Computed values

Compound  Case  Functional  Remark  Result
Mg-doped polar orthorhombic ZrO₂ (Pca2₁) with Mg on 3.12% of cation sites and charge-compensating vacancies on 1.56% of O sites  (001) thin film, -2% epitaxial strain, one Zr₃₁MgO₆₃ SQS supercell, lowest unconstrained path found for ferroelectric switching of 32 f.u.  HSE06 on r²SCAN+rVV10 geometries  -  calculated band gap (at the transition state) 5.18 eV
tetragonal (P42/nmc) HfO2 with Be on 3.12% of the cation sites and compensating vacancies on 1.56% of the O sites  clamped to the polar phase's (001) plane at 0% biaxial strain, in its own lowest orientation, one quasi-random Hf31BeO63 cell  HSE06 on r²SCAN+rVV10 geometries  not checked against measurements; the tetragonal cell is distorted, and is tetragonal only on average  calculated band gap (counting any defect levels) 6.08 eV